Bi3SbS2Se4 [Pm] / rVV10 / bulk modulus: 38 GPa
wolframite-type GaNbO4, (001)-oriented surface, 12.4 Å film / r2SCAN+D3(BJ)-ATM / surface energy: 1.59 J/m2